DFT results

According to r²SCAN, Sc4Se4TeS in C2/m (remark: doubtful) has a one-third of the trace of the high-frequency dielectric tensor of 9.005 and a long-wavelength index of refraction (isotropic average) of 3.001.
According to rVV10, TaWTi2S8 in P3m1 (remark: without LO-TO splitting) has an ω_max(Γ) of 395 cm⁻¹.
According to Stillinger-Weber (force field), CdZn5S4Te2 in Cm has a minimum optical phonon frequency ω_min at the Γ point (imaginary modes negative) of 74.65 cm⁻¹.
According to r²SCAN, TiGeSi2O8 in Immm (+0.8% biaxial strain in the (001) plane) (remark: without LO-TO splitting) has an ω_max(Γ) of 899 cm⁻¹.